When Zn7S3Te2Se2 (Imm2) is calculated with HSE06 (remark: doubtful: it includes the strain energy of another functional's geometry), the energy of mixing from Zn7S3Te4 and Zn7S3Se4 in the Imm2 structure is 7.402 meV/atom.